First-principles data

According to LDA, Au10SnGe in P-1, No. 2 (remark: doubtful: it includes the strain energy of another functional's geometry) has a mixing enthalpy with respect to C2/m Au5Ge and C2/m Au5Sn of -0.481 meV per atom.